Q: What does HSE06 give for rhombohedral strontium bismuth tin oxide (SrBi2SnO6) (R3)?
A: The theoretical energy gap is 4.09 eV.

Task: estimate the HSE06 result for tetragonal ordered Ba0.75Ca0.25F2 (I4/mmm).
Answer: theoretical energy gap 8.51 eV

Q: What does HSE06 give for LiAlB2O5 (C2/c)?
A: The theoretical energy gap is 7.20 eV.

Task: estimate the r²SCAN+rVV10 result for triclinic C11H10O4 (P-1).
Answer: theoretical energy gap 2.31 eV

Task: estimate the HSE06 result for monoclinic cesium rubidium thallium chloride (CsRb2Tl3Cl6) (C2/m).
Answer: theoretical energy gap 4.35 eV

Q: What does HSE06 give for monoclinic C6H12MnN8O2 (C2/c)?
A: The theoretical energy gap is 2.57 eV.

Task: estimate the r²SCAN+rVV10 result for monoclinic CrKP2Se2S5 (C2).
Answer: theoretical energy gap 1.95 eV

Task: estimate the HSE06 result for monoclinic lithium cerium chloride (LiCe2Cl6) (P21/c).
Answer: theoretical energy gap 0.22 eV